Simulation summary

| Crystal | Symmetry | Case | Theory | Remark | Result |
|---|---|---|---|---|---|
| Sm3Au3Bi4 | I-43d, No. 220 | tellurium substitutional on bismuth, in the growth environment that most promotes this defect | r2SCAN+rVV10 with HSE06 band edges | - | ΔE_f(q = +1) with the Fermi energy at the VBM 0.24 eV; ΔE_f(q = 0) with the Fermi energy at the VBM 1.01 eV |
| Dy3AgGeS7 | P6_3, No. 173 | dysprosium antisite on the silver site, in the growth environment that most promotes this defect | r2SCAN with HSE06 band edges | further charges may be stable | ΔE_f(q = +2) with the Fermi energy at the VBM -1.07 eV; ΔE_f(q = 0) with the Fermi energy at the VBM 3.52 eV |
| Ag3SbSe4 | Pmn2_1, No. 31 | silver vacancy, Wyckoff position 4b at (0.2, 0.28, 0.37), most favourable chemical potential limit for the defect | r2SCAN+rVV10 with HSE06 band edges | - | ΔE_f(q = 0) with the Fermi energy at the VBM 0.83 eV; ΔE_f(q = -1) with the Fermi energy at the VBM 0.88 eV |
| Bi4In2S9 | P-3c1, No. 165 | sulfur vacancy, Wyckoff position 6f (0.28, 0, 0.25), growth conditions most favorable for the defect | r2SCAN+rVV10 with HSE06 band edges | further charges may be stable | ΔE_f(q = +2) with the Fermi energy at the VBM -0.84 eV; ΔE_f(q = 0) with the Fermi energy at the VBM 1.07 eV |
| BaCaMgSbP | Cmc2_1, No. 36 | nickel substitutional on magnesium, in the growth environment that most promotes this defect | r2SCAN+rVV10 with HSE06 band edges | - | ΔE_f(q = +3) with the Fermi energy at the VBM 1.97 eV; ΔE_f(q = +2) with the Fermi energy at the VBM 1.70 eV; ΔE_f(q = +1) with the Fermi energy at the VBM 1.46 eV; ΔE_f(q = 0) with the Fermi energy at the VBM 1.52 eV; ΔE_f(q = -1) with the Fermi energy at the VBM 2.28 eV; ΔE_f(q = -2) with the Fermi energy at the VBM 3.74 eV |
| Ga27As26N | P1, No. 1 | oxygen substitutional on arsenic, Wyckoff 1a (0.87, 0.5, 0.22), at the chemical potential limit that most favors the defect | r2SCAN with HSE06 band edges | further charges may be stable | ΔE_f(q = +1) with the Fermi energy at the VBM 1.24 eV; ΔE_f(q = 0) with the Fermi energy at the VBM 2.06 eV; ΔE_f(q = -1) with the Fermi energy at the VBM 2.84 eV; ΔE_f(q = -2) with the Fermi energy at the VBM 4.90 eV |
| ordered Hf0.5Zr0.5O2 | Cmmm, No. 65 | indium substitutional on zirconium, in the growth environment that most promotes this defect | r2SCAN with HSE06 band edges | further charges may be stable | ΔE_f(q = +1) with the Fermi energy at the VBM 2.20 eV; ΔE_f(q = 0) with the Fermi energy at the VBM 1.85 eV; ΔE_f(q = -1) with the Fermi energy at the VBM 2.48 eV |
| Rb3PdH5 | P4/mbm, No. 127 | native hydrogen interstitial, in equilibrium with the competing phases the host would decompose into | r2SCAN with HSE06 band edges | - | ΔE_f(q = +1) with the Fermi energy at the VBM -0.94 eV; ΔE_f(q = 0) with the Fermi energy at the VBM 1.35 eV; ΔE_f(q = -1) with the Fermi energy at the VBM 3.77 eV |